Within PET-OMat-S (machine-learned potential), cubic Ni<sub>3</sub>Rh (Pm-3m) is found to have a longitudinal sound velocity v<sub>l</sub> (polycrystalline) of 5.687 km/s, a transverse wave speed c<sub>T</sub> in a polycrystalline solid of 3.034 km/s and an elastic Debye temperature θ<sub>D</sub> of 444.0 K.
Within PET-OMat-S (machine-learned potential), CoSnF6 (R-3) (remark: without LO-TO splitting) is found to have a highest phonon wavenumber at q = 0 (without LO–TO splitting) of 573 1/cm.
Within r²SCAN, L12 TaRh<sub>3</sub> (Pm-3m) (-3.6% uniaxial strain along [110]) (remark: without LO-TO splitting) is found to have a highest phonon wavenumber at q = 0 (without LO–TO splitting) of 268 1/cm.
Within PET-OMat-S+D3(BJ) (machine-learned potential), InGaAl2Sb4 (P-42m) is found to have a frequency of the lowest Γ-point optical mode (negative values denote imaginary frequencies) of 36.06 1/cm.